Calculations on ZrO$_{2}$(1 0 0) (space group Pca2$_{1}$) (7.9-Å-thick slab) with DFT-LDA yield an ionization potential of 7.64 eV. With WC, we obtain for SrAl$_{2}$Si$_{2}$(11-20) (space group P-3m1) (10.4-Å-thick slab) a conduction band minimum below the vacuum level of 3.50 eV.